Simulation summary

TiNbC (R3m) / SevenNet-l3i5 (machine-learned potential) / bulk modulus B_0 133 GPa
GeSi7 (P-4m2) / r²SCAN / bulk modulus B_0 94 GPa
SnAg8 (I4/mmm) / r²SCAN / bulk modulus B_0 97 GPa
InSeCl7 (P1) / PET-MAD-S 1.6+D3(BJ) (machine-learned potential) / bulk modulus B_0 11 GPa
Au2Yb (Fd-3m) / PET-OMat-S (machine-learned potential) / bulk modulus B_0 110 GPa
AlIn2TiO6 (R3) / CHGNet 0.3.0 (machine-learned potential) / bulk modulus B_0 140 GPa
Fe5Ge (P4/mmm) / r²SCAN / bulk modulus B_0 156 GPa
NiTa3 (Pm-3n) / PBEsol / bulk modulus B_0 219 GPa
Ir8Ga (I4/mmm) / MACE-MPA-0 (machine-learned potential) / bulk modulus B_0 368 GPa
Pb3Si3N8 (P-6), on the lattice of Ge3Si3N8 / PET-OMAD-S (machine-learned potential) / bulk modulus B_0 235 GPa
CuCoP (F-43m) / r²SCAN / bulk modulus B_0 181 GPa
VLaSe4 (I41/a) / r²SCAN / bulk modulus B_0 55 GPa